Calculated properties

chalcopyrite CaGeN2 was studied in r2SCAN, where its V/N equals 13.1 Å^3/atom.

Within HSE06 with spin-orbit coupling, cubic Cu6ZrWS8 (F-43m) is found to have a theoretical VBM–CBM gap of 2.13 eV.

Within r2SCAN, tetragonal Fe5NiB2 (I4/mcm) is found to have a V/N of 9.9 Å^3/atom.

CaGdO2 (R-3m) was studied in r2SCAN (remark: not an altermagnet), where its spin polarisation of the current along its most favourable direction equals 0.00 %, its largest altermagnetic splitting between spin-up and spin-down bands equals 0.00 eV and its mean altermagnetic band splitting equals 0.000 eV.

The (010) facet of monoclinic Ba5Bi2O2 (C2/m) was studied in r2SCAN+rVV10, where its surface energy γ equals 0.57 J m⁻².

Within r2SCAN, the (10-10) facet of hexagonal SmCo4Cu (P-6m2) is found to have a surface energy γ of 1.64 J m⁻².

Within r2SCAN, LaMnB (P4/nmm) is found to have a ρ of 5.80 g/cm3, a signed distance to the hull of all other phases (positive above) of 74 meV/atom, a cohesive energy of the solid of 4.69 eV per atom and an electronic density of states at the Fermi level N(EF) of 0.50 per eV per atom.

monoclinic TeSe2 (C2) was studied in diffusion Monte Carlo on cohesion (with LDA's fixed nodes, against r2SCAN+rVV10), where its cohesive energy correction ΔE_coh from diffusion quantum Monte Carlo equals -0.23 eV per atom.

Within r2SCAN, hexagonal Ho6CoBi2 (P-62m) (remark: 4f moments left out) is found to have a magnetization M of 0.36 μ_B/atom.

Within r2SCAN, Y2SbO2 (I4/mmm) is found to have a V/N of 19.6 Å^3/atom.

Within r2SCAN, the (230) surface of Y3Ag (Pnma) is found to have a surface energy γ of 1.13 J m⁻².

Within r2SCAN+DMFT at 600 K with a fixed double counting, orthorhombic NdNiC2 (Amm2) (double counting: fixed, bands: r2scan, kelvin: 600) (remark: 4f levels left out) is found to have a minimum of the magnetic-ion character at the VBM and at the CBM (DMFT, 0 if gapless or if the gap is set by a wide band) of 0.00 %.